First-principles data

Task: estimate the r²SCAN result for MAB phase manganese aluminium boride.
Answer: E_f -0.4 eV per atom

Task: estimate the r²SCAN result for Co2MnO5(OH) (Pmn2_1, orthorhombic).
Answer: E_f -1.4 eV per atom